Computed values

Task: estimate the r²SCAN+rVV10 result for the cesium lutetium chloride Cs₃Lu₂Cl₉ (space group R3̄c, #167).
Answer: electron effective mass 3.30 m_0

Task: estimate the r²SCAN+rVV10 result for ordered Cs₂KSb₀.₅As₀.₅ (space group P6̄m2, #187).
Answer: electron effective mass 0.22 m_0

Task: estimate the r²SCAN+rVV10 result for Ag(C4H4N2)(NO2) (space group C2/c).
Answer: electron effective mass 1.60 m_0

Q: What does r²SCAN+rVV10 give for C₁₆H₁₂N₂O₅Pb (space group C2/c, #15)?
A: The electron effective mass is 2.80 m_0.

Task: estimate the r²SCAN+rVV10 result for the francium rubidium tantalum telluride Fr₂RbTaTe₄ (space group I4̄2m, #121).
Answer: electron effective mass 0.89 m_0

Task: estimate the r²SCAN+U result for the strontium nickel fluoride SrNiF₄ (space group I4/mcm, #140).
Answer: electron effective mass 5.00 m_0

Q: What does r²SCAN+rVV10 give for As1 Bi1 Se3 (space group P2₁/m, #11)?
A: The electron effective mass is 0.35 m_0.

Task: estimate the r²SCAN+U result for the iron titanium fluoride FeTiF₆ (space group Immm, #71).
Answer: electron effective mass 14.00 m_0

Task: estimate the r²SCAN+rVV10 result for Ba2 C1 Cl2 N2 (space group C2/m, #12).
Answer: electron effective mass 0.68 m_0

Q: What does r²SCAN+rVV10 give for the cesium sodium titanium sulfide CsNaTiS₃ (space group C2/c, #15)?
A: The electron effective mass is 1.10 m_0.

Q: What does r²SCAN+rVV10 give for TlInBrCl (space group R3m)?
A: The electron effective mass is 0.56 m_0.

Q: What does r²SCAN+rVV10 give for C14H6Ag2N2NiO10 (space group P-1)?
A: The electron effective mass is 4.00 m_0.

Q: What does r2SCAN give for CaY2S4 (space group Cmcm)?
A: The electron effective mass is 0.61 m_0.

Q: What does r²SCAN+U+rVV10 give for KSrTiBr6 (space group Cc)?
A: The electron effective mass is 14.00 m_0.

Task: estimate the r2SCAN result for the thallium europium molybdenum oxide TlEuMo₂O₈ (space group P4/nnc, #126).
Answer: electron effective mass 5.40 m_0

Task: estimate the r²SCAN+U result for F1 O1 V1 (space group C2, #5).
Answer: electron effective mass 6.70 m_0

Q: What does r2SCAN give for Ag6 F4 O1 (space group Cc, #9)?
A: The electron effective mass is 0.73 m_0.

Q: What does r²SCAN+U give for Co3 O8 Te1 (space group P6₃mc, #186)?
A: The electron effective mass is 12.00 m_0.

Task: estimate the r²SCAN+rVV10 result for F2 I2 Nb1 (space group Immm, #71).
Answer: electron effective mass 4.10 m_0

Q: What does r2SCAN give for the beryllium aluminum hydride BeAlH₅ (space group P2₁, #4)?
A: The electron effective mass is 1.40 m_0.

Q: What does r²SCAN+rVV10 give for C14H12ClN3OS (space group P-1)?
A: The electron effective mass is 3.10 m_0.

Task: estimate the r2SCAN result for As1 O5 V1 (space group Pnma, #62).
Answer: electron effective mass 6.00 m_0

Q: What does r2SCAN give for LiPdF3 (space group Immm)?
A: The electron effective mass is 1.90 m_0.

Task: estimate the r2SCAN result for the lanthanum cerium copper nitride LaCe₂CuN₄ (space group Cmcm, #63).
Answer: electron effective mass 9.50 m_0

Task: estimate the r²SCAN+U result for the barium manganese niobium oxide Ba₂MnNbO₆ (space group I4/mmm, #139).
Answer: electron effective mass 0.52 m_0

Task: estimate the r²SCAN+rVV10 result for the potassium dysprosium holmium selenide K₃Dy₂HoSe₆ (space group C2/m, #12).
Answer: electron effective mass 0.51 m_0

Task: estimate the r2SCAN result for the zinc indium tin oxide ZnIn₂SnO₆ (space group R3, #146).
Answer: electron effective mass 0.21 m_0

Task: estimate the r2SCAN result for Fr2AmTe3O12 (space group R-3m).
Answer: electron effective mass 5.50 m_0

Task: estimate the r2SCAN result for the copper indium sulfide CuIn₂S₄ (space group Imma, #74).
Answer: electron effective mass 1.40 m_0

Q: What does r2SCAN give for the lithium zirconium fluoride Li₂ZrF₆ (space group C2/c, #15)?
A: The electron effective mass is 11.00 m_0.

Q: What does r²SCAN+U give for the barium cobalt ruthenium oxide Ba₃CoRu₂O₉ (space group P3̄m1, #164)?
A: The electron effective mass is 12.00 m_0.

Task: estimate the r2SCAN result for the sodium vanadium fluoride NaVF₆ (space group C2/m, #12).
Answer: electron effective mass 22.00 m_0